Formula  Space group  Method  Remark  ΔE_mix vs. P-62m La6IrTe2 and P-62m Lu6IrTe2 [meV per atom]
Ir1 La4 Lu2 Te2  Amm2, No. 38  DFT (PBEsol)  doubtful: the cell and its end members may not have kept one structure  120.4